{"formula": "MnFe2Ni3", "sg": "P4/mmm, #123", "case": "(101) face, 9.5-Å-thick slab", "xc": "r²SCAN", "density of states within about 0.2 eV of the Fermi level [states/eV per atom]": 0.586, "spin polarisation near the Fermi level [%]": -41.46, "largest spin moment on one atom [μB]": 3.805}
{"formula": "Pd5Sn", "sg": "Cmmm, #65", "case": "(100) face, 8.0-Å-thick slab", "xc": "r2SCAN+SOC", "density of states within about 0.2 eV of the Fermi level [states/eV per atom]": 0.732}